baddeleyite-type hafnium oxide, point defect Nb_Hf, net spin 0 μB at charge +1 and 1 μB at charge 0 by r2SCAN + one-dimensional multiphonon theory with HSE06 coupling (remark: from an extrapolated curve; other routes probably dominate; such values missed their lab check badly, and real capture can be far faster) => electron capture cross section by direct multiphonon emission at 300 K for the defect in charge state +1 1.9e-14 cm²